{"formula": "Cu6Sn5", "sg": "C2/c", "xc": "optB86b-vdW", "single-crystal elastic constant C33 [GPa]": 134, "single-crystal elastic constant C44 [GPa]": 32.5, "single-crystal elastic constant C66 [GPa]": 39.4}